r²SCAN predicts that Co8 Fe1 Sc3 (R3m) has a Sc 3d orbital occupancy per atom of 2.0, an occupied Sc 3d band center relative to the Fermi level of -2.36 eV, a Fe 3d orbital occupancy per atom of 6.6, an occupied Fe 3d band center relative to the Fermi level of -3.35 eV, a Co 3d orbital occupancy per atom of 7.8 and an occupied Co 3d band center relative to the Fermi level of -2.66 eV.